Simulation summary

Formula, Symmetry, Method, Result
orthorhombic scandium(III) selenide, "Immm, #71", r²SCAN, DOS effective mass m_d* of the conduction band 0.61 m₀; effective density of states at the conduction band edge at 300 K 1.2e+19 cm^-3; gap to the next-higher conduction band 0.85 eV; effective hole mass 0.35 m₀; DOS effective mass m*_DOS (holes) 0.39 m₀; hole effective density of states (Nv) at 300 K 6.2e+18 cm^-3
PtCuZn3Sn2, P63/mmc, r²SCAN, C_abs/V of a small sphere in water (400–700 nm) 12 μm²/μm³; C_abs/V of a small sphere in water (700–1350 nm) 3.7 μm²/μm³
WFe3Ni12, P4/mmm, r²SCAN, d_NN(Fe–Ni) 2.46 Å; minimum Ni–Ni interatomic distance 2.49 Å; d_NN(W–Ni) 2.50 Å
tetragonal K2SeCl4, "I4/mmm, #139", r2SCAN+rVV10, principal EFG component V_zz at the Cl site 17.3 ×10²¹ V/m²; EFG asymmetry parameter η at the Cl site 0.13; unsigned quadrupole coupling constant (QCC) of Cl 34.2 MHz; highest-frequency Cl NQR line 17.1 MHz
IrPtGa2, P4/mmm, r²SCAN, principal EFG component V_zz at the Ga site -3.69 ×10²¹ V/m²; EFG asymmetry parameter η at the Ga site 0.91; unsigned quadrupole coupling constant (QCC) of Ga 15.2 MHz; highest-frequency Ga NQR line 8.62 MHz
orthorhombic YPaS3 (yttrium protactinium sulfide), "Pnma, #62", r²SCAN, average atomic basin volume of yttrium from Bader analysis 14.6 Å3; average atomic basin volume of protactinium from Bader analysis 20.2 Å3; average atomic basin volume of sulfur from Bader analysis 24.6 Å3
Hf3Ni7P4, C2/m, r²SCAN, N(E_F) 0.40 per eV per atom
hexagonal Cs4RbKSb2 (cesium rubidium potassium antimonide), "P-6m2, #187", HSE, computed smallest direct gap 0.94 eV; computed band gap with SOC 0.68 eV; computed direct band gap with SOC 0.76 eV